Calculated properties

* RbBeCl3 (Cmc2_1, orthorhombic), +0.8% strain applied along the [001] axis: GGA-PBEsol (remark: without LO-TO splitting) top zone-centre optical mode 625 cm^-1
* In4LaY (F-43m): HSE (remark: without LO-TO splitting) top zone-centre optical mode 202 cm^-1
* CsAgTe (P4/nmm, tetragonal): HSE (remark: without LO-TO splitting) top zone-centre optical mode 101 cm^-1
* β-HfMo2O8, biaxially strained by +2% in the (001) plane: HSE (remark: doubtful: the cell may not be fully relaxed; without LO-TO splitting) top zone-centre optical mode 1077 cm^-1
* Bi2Te3-type In2Te3 (R-3m): HSE06+D3(BJ) (remark: without LO-TO splitting) top zone-centre optical mode 161 cm^-1
* VAg (P4/nmm, tetragonal): GGA-PBEsol (remark: without LO-TO splitting) top zone-centre optical mode 305 cm^-1
* Rh10SnPb (C2/m, monoclinic), -1% strain applied along the [100] axis: GGA-PBEsol (remark: without LO-TO splitting) top zone-centre optical mode 235 cm^-1
* PdAu2Zn (I-4m2, tetragonal), keeping the NiAu2Zn lattice: GGA-PBEsol (remark: without LO-TO splitting) top zone-centre optical mode 207 cm^-1
* InSb3SeTe5 (Pm, monoclinic): rVV10 (remark: without LO-TO splitting) top zone-centre optical mode 160 cm^-1
* Zr6WPt (I4/mmm, tetragonal), under an applied pressure of 1.5 GPa: EAM (force field) (remark: doubtful: it relaxed to a cell whose proportions differ from the given one's by over 8%; without LO-TO splitting) top zone-centre optical mode 208 cm^-1
* CuV2O4 (Fd-3m, cubic): PET-OMat-S (machine-learned potential) (remark: not the ground state; without LO-TO splitting) top zone-centre optical mode 573 cm^-1
* InGaB3Sb5 (Cm, monoclinic): MACE-MPA-0 (machine-learned potential) (remark: without LO-TO splitting) top zone-centre optical mode 415 cm^-1
* CdHgZnSe3 (P3m1, trigonal): r²SCAN (remark: without LO-TO splitting) top zone-centre optical mode 216 cm^-1
* Mg3PI3 (Pm, monoclinic): PET-MAD-S 1.6+D3(BJ) (machine-learned potential) (remark: without LO-TO splitting) top zone-centre optical mode 410 cm^-1
* Nb5Pd (Cmmm), +2% biaxial strain in the (010) plane, other dimensions held: r²SCAN (remark: without LO-TO splitting) top zone-centre optical mode 217 cm^-1
* TaNi (P4/nmm, tetragonal): vdW-DF (remark: without LO-TO splitting) top zone-centre optical mode 222 cm^-1